DFT results

| Crystal | System | Method | Remark | ¹⁷O quadrupole coupling C_Q (eQV_zz/h) [MHz] | EFG asymmetry parameter η |
|---|---|---|---|---|---|
| amorphous InGaZnO4 (cooled at 270 K/ps) | O atom (bonded to 2 Ga and 1 Zn; 3.98 Å from the defect) at interstitial H (charge -1; as a hydroxyl; nearest metals Ga at 2.2 Å, Ga at 2.3 Å, Ga at 2.6 Å, Zn at 2.7 Å and Ga at 2.8 Å) | r²SCAN | such values missed their lab check; a learned potential made the glass; metals trap two of the electrons, and in HSE06 such forms are almost never as stable as charge +1; includes a lasting rearrangement of the glass | 4.97 | 0.26 |